Calculated properties

r2SCAN meta-GGA run on AsGeMo3TcW24 (P4mm) finished: net spin moment = 0.00 Bohr magnetons per atom
r2SCAN meta-GGA run on MgRhSn2 (C2/m), (110) surface finished: work function Φ = 4.06 eV
r2SCAN meta-GGA run on As5STh3 (C2/m) finished: mean atomic volume = 23.8 Å³/atom
r2SCAN meta-GGA run on MgTi4N5 (I4/m), slab: large finished: r²SCAN adsorption energy of H = 0.16 eV